According to r²SCAN, orthorhombic Mg3Ti2O7 in #36 has a specific heat at constant volume at 298 K of 0.793 kJ/(kg K).